Computed values

r2SCAN+rVV10 predicts that SiH2I2(ads) on a-InGaZnO4, OH site density 6.9 /nm² (adsorbed as the whole molecule, 0.86 per square nanometre) (remark: one small patch, and a learned potential made the glass; the surface is metastable, as it has a lower form; at best metastable, as a reacted form is lower in r2SCAN+rVV10) has a surface deformation energy of 0.31 eV, an energy cost of distorting the adsorbate from its free geometry to its adsorbed geometry of 0.98 eV, an interaction energy between the deformed adsorbate and the deformed surface of -2.20 eV, an adsorption energy contribution from nonlocal vdW correlation of -0.35 eV, a change in zero-point energy upon adsorption of 0.03 eV and a maximum harmonic frequency of the adsorbate of 2275 1/cm. r2SCAN+rVV10 predicts that Co(MeCp)2 adsorbed on hydroxylated α-Al2O3(0001), with 15.3 bridging OH per nm² (adsorbed as the whole molecule, 0.73 per square nanometre) has a surface deformation energy of 0.02 eV, an energy cost of distorting the adsorbate from its free geometry to its adsorbed geometry of 0.02 eV, an interaction energy between the deformed adsorbate and the deformed surface of -0.85 eV and an adsorption energy contribution from nonlocal vdW correlation of -0.49 eV. r2SCAN+rVV10 gives Si(nPr)Cl3 adsorbed on Ru(0001), with a full layer of H in fcc hollows (adsorbed as the whole molecule, 0.99 per square nanometre) a surface deformation energy of 0.00 eV, an energy cost of distorting the adsorbate from its free geometry to its adsorbed geometry of 0.02 eV, an interaction energy between the deformed adsorbate and the deformed surface of -0.63 eV and an adsorption energy contribution from nonlocal vdW correlation of -0.51 eV. r2SCAN+rVV10 gives Si2H6 adsorbed on bare α-quartz SiO2(0001), closed by siloxane bridges (coverage 0.70 per nm², intact) a surface deformation energy of 0.00 eV, an energy cost of distorting the adsorbate from its free geometry to its adsorbed geometry of 0.02 eV, an interaction energy between the deformed adsorbate and the deformed surface of -0.25 eV and an adsorption energy contribution from nonlocal vdW correlation of -0.18 eV. r2SCAN+rVV10 gives tricarbonyl(1,3-cyclohexadiene)ruthenium adsorbed on bare Co(0001) (coverage 1.19 per nm², intact) a surface deformation energy of 0.49 eV, an energy cost of distorting the adsorbate from its free geometry to its adsorbed geometry of 3.03 eV, an interaction energy between the deformed adsorbate and the deformed surface of -6.33 eV and an adsorption energy contribution from nonlocal vdW correlation of -1.06 eV. r2SCAN+rVV10 predicts that HCl precursor or reactant on a fluorinated monoclinic HfO2(-111) surface with 18.3 fluorine atoms per nm² (adsorbed as the whole molecule, 0.76 per square nanometre) (remark: the surface is metastable, as it has a lower form; a bond of the surface opens) has a surface deformation energy of 0.28 eV, an energy cost of distorting the adsorbate from its free geometry to its adsorbed geometry of 0.01 eV, an interaction energy between the deformed adsorbate and the deformed surface of -0.69 eV, an adsorption energy contribution from nonlocal vdW correlation of -0.17 eV, a change in zero-point energy upon adsorption of 0.06 eV and a maximum harmonic frequency of the adsorbate of 2673 1/cm. r2SCAN+rVV10 predicts that SiHMe3 adsorbed on β-Si3N4(0001) with 6.0 F and 6.0 NH per nm² (adsorbed as the whole molecule, 0.67 per square nanometre) has a surface deformation energy of 0.02 eV, an energy cost of distorting the adsorbate from its free geometry to its adsorbed geometry of 0.01 eV, an interaction energy between the deformed adsorbate and the deformed surface of -0.59 eV and an adsorption energy contribution from nonlocal vdW correlation of -0.33 eV. r2SCAN+rVV10 predicts that ZnEt2 adsorbed on a free monolayer of WSe2 (adsorbed as the whole molecule, 0.66 per square nanometre) has a surface deformation energy of 0.00 eV, an energy cost of distorting the adsorbate from its free geometry to its adsorbed geometry of 0.01 eV, an interaction energy between the deformed adsorbate and the deformed surface of -0.52 eV and an adsorption energy contribution from nonlocal vdW correlation of -0.36 eV. r2SCAN+rVV10 predicts that atomic H adsorbed on diamond(100)-(2×1), with one H on each dimer atom (coverage 0.99 per nm²) has a surface deformation energy of 0.00 eV, an interaction energy between the deformed adsorbate and the deformed surface of -0.10 eV, an adsorption energy contribution from nonlocal vdW correlation of -0.04 eV, a change in zero-point energy upon adsorption of 0.03 eV and a maximum harmonic frequency of the adsorbate of 236 1/cm. r2SCAN+rVV10 gives sulfur adatom on chlorine-terminated silicon (100)-(2×1) with one chlorine atom on each dimer atom (θ = 0.85 nm⁻²) (remark: a bond of the surface opens) a surface deformation energy of 1.81 eV, an interaction energy between the deformed adsorbate and the deformed surface of -6.02 eV, an adsorption energy contribution from nonlocal vdW correlation of -0.22 eV, a change in zero-point energy upon adsorption of 0.05 eV and a maximum harmonic frequency of the adsorbate of 537 1/cm. r2SCAN+rVV10 predicts that SiH4 adsorbate on the clean (111) surface of gold (adsorbed as the whole molecule, 0.86 per square nanometre) (remark: the real surface's reconstruction is left out) has a surface deformation energy of 0.00 eV, an energy cost of distorting the adsorbate from its free geometry to its adsorbed geometry of 0.00 eV, an interaction energy between the deformed adsorbate and the deformed surface of -0.33 eV, an adsorption energy contribution from nonlocal vdW correlation of -0.21 eV, a change in zero-point energy upon adsorption of 0.01 eV and a maximum harmonic frequency of the adsorbate of 2214 1/cm. r2SCAN+rVV10 predicts that thiophene adsorbed on bare TiN(100) (adsorbed as the whole molecule, 0.86 per square nanometre) has a surface deformation energy of 1.04 eV, an energy cost of distorting the adsorbate from its free geometry to its adsorbed geometry of 2.20 eV, an interaction energy between the deformed adsorbate and the deformed surface of -4.53 eV and an adsorption energy contribution from nonlocal vdW correlation of -0.51 eV. r2SCAN+rVV10 predicts that Zr(NMe2)4 adsorbed on Si0.5Ge0.5(100), with OH on each dimer's Si and H on its Ge, on alternate sides of the row (coverage 0.82 per nm², intact) (remark: one random arrangement of the alloy; at best metastable, as a reacted form is lower in r2SCAN+rVV10) has a surface deformation energy of 2.18 eV, an energy cost of distorting the adsorbate from its free geometry to its adsorbed geometry of 1.05 eV, an interaction energy between the deformed adsorbate and the deformed surface of -4.46 eV and an adsorption energy contribution from nonlocal vdW correlation of -0.78 eV. r2SCAN+rVV10 gives Ta(NtBu)(NEt2)3 adsorbed on bare NiSi(010), in the setting Pnma, whose b is the shortest axis (adsorbed as the whole molecule, 0.44 per square nanometre) (remark: the thin slab distorts; the surface is metastable, as it has a lower form) a surface deformation energy of 0.93 eV, an energy cost of distorting the adsorbate from its free geometry to its adsorbed geometry of 1.49 eV, an interaction energy between the deformed adsorbate and the deformed surface of -4.69 eV and an adsorption energy contribution from nonlocal vdW correlation of -1.40 eV. r2SCAN+rVV10 predicts that H2 on bare CoSi2(111) terminated by a Si-Co-Si trilayer (adsorbed as the whole molecule, 0.91 per square nanometre) (remark: at best metastable, as a reacted form is lower in r2SCAN+rVV10) has a surface deformation energy of 0.00 eV, an energy cost of distorting the adsorbate from its free geometry to its adsorbed geometry of 0.00 eV, an interaction energy between the deformed adsorbate and the deformed surface of -0.04 eV, an adsorption energy contribution from nonlocal vdW correlation of -0.03 eV, a change in zero-point energy upon adsorption of 0.03 eV and a maximum harmonic frequency of the adsorbate of 4391 1/cm. r2SCAN+rVV10 predicts that OH adsorbed on amorphous Si2N2O with 1.7 NH2, 3.4 OH and 3.4 NH per nm² (adsorbed as the whole molecule, 0.85 per square nanometre) (remark: one small patch, and a learned potential made the glass; the surface is metastable, as it has a lower form; a bond of the surface opens) has a surface deformation energy of 4.26 eV, an energy cost of distorting the adsorbate from its free geometry to its adsorbed geometry of 0.00 eV, an interaction energy between the deformed adsorbate and the deformed surface of -6.75 eV, an adsorption energy contribution from nonlocal vdW correlation of -0.11 eV, a change in zero-point energy upon adsorption of 0.17 eV and a maximum harmonic frequency of the adsorbate of 3642 1/cm. r2SCAN+rVV10 predicts that AlMe2Cl adsorbed on bare 4H-SiC(11-20) (coverage 0.93 per nm², intact) has a surface deformation energy of 0.70 eV, an energy cost of distorting the adsorbate from its free geometry to its adsorbed geometry of 2.30 eV, an interaction energy between the deformed adsorbate and the deformed surface of -6.44 eV and an adsorption energy contribution from nonlocal vdW correlation of -0.45 eV. r2SCAN+rVV10 predicts that CH4* on hexagonal La2O3(0001) hydroxylated to 10.0 OH per nm² (adsorbed as the whole molecule, 0.83 per square nanometre) (remark: one of several forms of this termination; the surface is metastable, as it has a lower form) has a surface deformation energy of 0.00 eV, an energy cost of distorting the adsorbate from its free geometry to its adsorbed geometry of 0.00 eV, an interaction energy between the deformed adsorbate and the deformed surface of -0.23 eV, an adsorption energy contribution from nonlocal vdW correlation of -0.14 eV, a change in zero-point energy upon adsorption of 0.03 eV and a maximum harmonic frequency of the adsorbate of 3140 1/cm. r2SCAN+rVV10 gives HF adsorbate on the clean (110) surface of tantalum (adsorbed as the whole molecule, 0.81 per square nanometre) (remark: at best metastable, as a reacted form is lower in r2SCAN+rVV10) a surface deformation energy of 0.08 eV, an energy cost of distorting the adsorbate from its free geometry to its adsorbed geometry of 0.10 eV, an interaction energy between the deformed adsorbate and the deformed surface of -0.60 eV, an adsorption energy contribution from nonlocal vdW correlation of -0.09 eV, a change in zero-point energy upon adsorption of 0.00 eV and a maximum harmonic frequency of the adsorbate of 2800 1/cm. r2SCAN+rVV10 predicts that AlMe2Cl adsorbed on a free monolayer of WS2 (adsorbed as the whole molecule, 0.72 per square nanometre) has a surface deformation energy of 0.01 eV, an energy cost of distorting the adsorbate from its free geometry to its adsorbed geometry of 0.13 eV, an interaction energy between the deformed adsorbate and the deformed surface of -0.69 eV and an adsorption energy contribution from nonlocal vdW correlation of -0.35 eV. r2SCAN+rVV10 gives CH3 adsorbed on hydroxylated monoclinic ZrO2(-111), with 4.5 bridging OH per nm² (coverage 0.75 per nm², intact) a surface deformation energy of 0.03 eV, an energy cost of distorting the adsorbate from its free geometry to its adsorbed geometry of 0.01 eV, an interaction energy between the deformed adsorbate and the deformed surface of -0.46 eV, an adsorption energy contribution from nonlocal vdW correlation of -0.15 eV, a change in zero-point energy upon adsorption of 0.07 eV and a maximum harmonic frequency of the adsorbate of 3271 1/cm. r2SCAN+rVV10 predicts that benzene adsorbed on hydroxylated anatase TiO2(001), with 4.7 terminal OH per nm² (adsorbed as the whole molecule, 0.78 per square nanometre) (remark: the real surface's reconstruction is left out) has a surface deformation energy of 0.03 eV, an energy cost of distorting the adsorbate from its free geometry to its adsorbed geometry of 0.00 eV, an interaction energy between the deformed adsorbate and the deformed surface of -0.59 eV and an adsorption energy contribution from nonlocal vdW correlation of -0.30 eV. r2SCAN+rVV10 predicts that Et2O adsorbed on bare Cu(111) (adsorbed as the whole molecule, 1.14 per square nanometre) has a surface deformation energy of 0.05 eV, an energy cost of distorting the adsorbate from its free geometry to its adsorbed geometry of 0.14 eV, an interaction energy between the deformed adsorbate and the deformed surface of -0.91 eV and an adsorption energy contribution from nonlocal vdW correlation of -0.43 eV. r2SCAN+rVV10 gives atomic O adsorbed on fluorinated wurtzite ZnO(0001), with 5.6 bridging F per nm² (coverage 0.92 per nm²) (remark: the slab has an unscreened polarization field; a bond of the surface opens) a surface deformation energy of 1.76 eV, an interaction energy between the deformed adsorbate and the deformed surface of -3.85 eV, an adsorption energy contribution from nonlocal vdW correlation of -0.09 eV, a change in zero-point energy upon adsorption of 0.09 eV and a maximum harmonic frequency of the adsorbate of 849 1/cm.